Computed values

| Formula | System | Method | Remark | Result |
|---|---|---|---|---|
| monoclinic (P21/c) HfO2 with Sc on 6.25% of the cation sites and Nb on 6.25% of the cation sites | stress-free, one quasi-random Hf28Sc2Nb2O64 cell | DFT-LDA | - | tr(ε^S)/3 (static, relative) 18.3; smallest principal component of the clamped static dielectric tensor 14.8; middle principal static relative permittivity at fixed strain 19.1; maximum principal value of the clamped static dielectric tensor (constant strain) 21.1 |
| monoclinic (P21/c) Hf0.5Zr0.5O2 with N on 9.38% of the anion sites and compensating vacancies on 4.69% of the O sites | stress-free, one quasi-random Hf16Zr16O55N6 cell | DFT (PBEsol) | - | tr(ε^S)/3 (static, relative) 19.7; smallest principal component of the clamped static dielectric tensor 16.9; middle principal static relative permittivity at fixed strain 20.5; maximum principal value of the clamped static dielectric tensor (constant strain) 21.6 |
| polar orthorhombic (Pca21) Hf0.5Zr0.5O2 with Gd on 12.5% of the cation sites and compensating vacancies on 3.12% of the O sites | (111) film at 0% biaxial strain, one quasi-random Hf14Zr14Gd4O62 cell | DFT (r2SCAN) | not checked against measurements | tr(ε^S)/3 (static, relative) 24.9; κ along the surface normal of the film (static, fixed strain) 24.4; direction-averaged optical permittivity 4.73; static dielectric constant for E ∥ a (long axis), clamped cell 21.1; ε$_{22}$(0), electronic plus ionic, at fixed strain 25.4; static dielectric constant parallel to the polarization axis c at constant strain 28.3 |
| tetragonal (P42/nmc) HfO2 with Sn on 18.8% of the cation sites | stress-free, one quasi-random Hf26Sn6O64 cell | DFT-LDA | the same calculation in r2SCAN+rVV10 missed its lab check; the tetragonal cell is distorted, and is tetragonal only on average | tr(ε^S)/3 (static, relative) 48.5; smallest principal component of the clamped static dielectric tensor 17.4; middle principal static relative permittivity at fixed strain 60.0; maximum principal value of the clamped static dielectric tensor (constant strain) 68.3 |
| tetragonal (P42/nmc) ZrO$_{2}$ doped with 12.5 cation% Ce clustered on neighboring cation sites | stress-free, Zr28Ce4O64 cell | DFT (r2SCAN) | the same calculation in r2SCAN+rVV10 missed its lab check | tr(ε^S)/3 (static, relative) 59.7; smallest principal component of the clamped static dielectric tensor 19.9; middle principal static relative permittivity at fixed strain 79.3; maximum principal value of the clamped static dielectric tensor (constant strain) 79.9 |
| tetragonal (P42/nmc) HfO2 with Sn on 3.12% of the cation sites | stress-free, one quasi-random Hf31SnO64 cell | DFT (PBEsol) | the same calculation in r2SCAN+rVV10 missed its lab check; functionals disagree widely | tr(ε^S)/3 (static, relative) 90.6; smallest principal component of the clamped static dielectric tensor 19.0; middle principal static relative permittivity at fixed strain 116.7; maximum principal value of the clamped static dielectric tensor (constant strain) 136.2 |
| Si-doped tetragonal HfO$_{2}$ (P42/nmc) with 6.25% of the cation sites substituted | clamped to the polar phase's (111) plane at -1% biaxial strain, in its own lowest orientation, one quasi-random Hf30Si2O64 cell | r²SCAN+rVV10 | this method missed its lab check; the tetragonal cell is distorted, and is tetragonal only on average; linear only in small fields; functionals disagree widely | tr(ε^S)/3 (static, relative) 95.6; static ε^S$_{33}$ in the film frame, fourfold axis at ~55° to the film normal 181.5; smallest principal component of the clamped static dielectric tensor 20.1; middle principal static relative permittivity at fixed strain 36.3; maximum principal value of the clamped static dielectric tensor (constant strain) 230.4 |
| B1-MgO/B1-CaO (001) superlattice | 1 and 1 cation planes in turn, stress-free, space group P4/mmm, pseudocubic axes a ≤ b, single domain at 0 K and fixed strain | r²SCAN+rVV10 with PBEsol's Born charges and ε∞ | not checked against measurements; r2SCAN+rVV10 misses the rise in permittivity seen in real (Be,Mg)O films | isotropic average of the static dielectric tensor 41.6; out-of-plane static dielectric constant 51.3; static k-value in the a direction 36.8; b-axis static dielectric constant 36.8; static dielectric constant along c 51.3 |
| polar Pca2₁ ZrO$_{2}$ containing Ga on 6.25% of cation sites together with compensating O-site vacancies on 1.56% of O sites | stress-free, one quasi-random Zr30Ga2O63 cell | DFT-LDA | - | tr(ε^S)/3 (static, relative) 28.4; static dielectric constant for E ∥ a (long axis), clamped cell 21.4; ε$_{22}$(0), electronic plus ionic, at fixed strain 27.7; static dielectric constant parallel to the polarization axis c at constant strain 36.0 |
| (Al,Gd):ZrO$_{2}$, tetragonal P42/nmc, 6.25% Al plus 6.25% Gd cation-site substitution with compensating vacancies on 3.12% of O sites | stress-free, one quasi-random Zr28Al2Gd2O62 cell | DFT (PBEsol) | the same calculation in r2SCAN+rVV10 missed its lab check | tr(ε^S)/3 (static, relative) 35.2; smallest principal component of the clamped static dielectric tensor 30.1; middle principal static relative permittivity at fixed strain 32.2; maximum principal value of the clamped static dielectric tensor (constant strain) 43.3 |
| Y–Ge co-doped polar o-phase ZrO$_{2}$ (Pca2_1) with Y on 6.25% and Ge on 3.12% of cation sites, compensated by vacancies on 1.56% of O sites | stress-free, one quasi-random Zr29Y2GeO63 cell | r²SCAN+rVV10 | - | tr(ε^S)/3 (static, relative) 26.6; static dielectric constant for E ∥ a (long axis), clamped cell 21.3; ε$_{22}$(0), electronic plus ionic, at fixed strain 27.1; static dielectric constant parallel to the polarization axis c at constant strain 31.4 |
| 8-formula-unit SrTiO$_{3}$ perovskite supercell with 1 Sc substituted for Ti and 1 F for O | lowest arrangement found, stress-free, space group Cm, pseudocubic axes a ≤ b ≤ c, single domain at 0 K and fixed strain | r²SCAN+rVV10 with PBEsol's Born charges and ε∞ | this method missed its lab check; a very soft mode makes the permittivity uncertain along one axis; the cell is polar, so this may be a frozen ferroelectric's response; omits the quantum motion that keeps real SrTiO3 non-polar | isotropic average of the static dielectric tensor 244; static k-value in the a direction 322; b-axis static dielectric constant 322; static dielectric constant along c 88.0 |
| P21/c HfO$_{2}$ with 12.5% of the cations replaced by Ti | clamped to the polar phase's (111) plane at 0% biaxial strain, in its own lowest orientation, one quasi-random Hf28Ti4O64 cell | DFT (PBEsol) | not checked against measurements | tr(ε^S)/3 (static, relative) 29.5; static permittivity normal to the film at fixed strain, with its long axis at about 55° to the film's normal, its twofold axis at about 55° to the film's normal and the normal within its acute angle 26.2; direction-averaged optical permittivity 5.20; smallest principal component of the clamped static dielectric tensor 17.8; middle principal static relative permittivity at fixed strain 28.8; maximum principal value of the clamped static dielectric tensor (constant strain) 41.9 |
| Ge-doped tetragonal ZrO$_{2}$ (P42/nmc) with 6.25% of the cation sites substituted | clamped to the polar phase's (001) plane at +2% biaxial strain, in its own lowest orientation, one quasi-random Zr30Ge2O64 cell | DFT (PBEsol) | the same calculation in r2SCAN+rVV10 missed its lab check; the tetragonal cell is distorted, and is tetragonal only on average | tr(ε^S)/3 (static, relative) 23.1; out-of-plane static dielectric constant (constant strain, c axis in plane) 26.4; smallest principal component of the clamped static dielectric tensor 18.4; middle principal static relative permittivity at fixed strain 24.5; maximum principal value of the clamped static dielectric tensor (constant strain) 26.4 |
| P-doped monoclinic Hf$_{0.5}$Zr$_{0.5}$O$_{2}$ (P21/c) with 12.5% of cation sites doped and charge-compensating cation vacancies on 3.12% of cation sites | stress-free, one quasi-random Zr14Hf13P4O64 cell | DFT-LDA | - | tr(ε^S)/3 (static, relative) 19.2; smallest principal component of the clamped static dielectric tensor 16.4; middle principal static relative permittivity at fixed strain 19.2; maximum principal value of the clamped static dielectric tensor (constant strain) 22.1 |
| polar Pca2₁ HfO$_{2}$ containing Al on 6.25% of cation sites together with compensating O-site vacancies on 1.56% of O sites | (001) film at -2% biaxial strain, one quasi-random Hf30Al2O63 cell | DFT (PBEsol) | not checked against measurements | tr(ε^S)/3 (static, relative) 22.6; κ along the surface normal of the film (static, fixed strain) 25.9; direction-averaged optical permittivity 5.05; static dielectric constant for E ∥ a (long axis), clamped cell 19.2; ε$_{22}$(0), electronic plus ionic, at fixed strain 22.5; static dielectric constant parallel to the polarization axis c at constant strain 25.9 |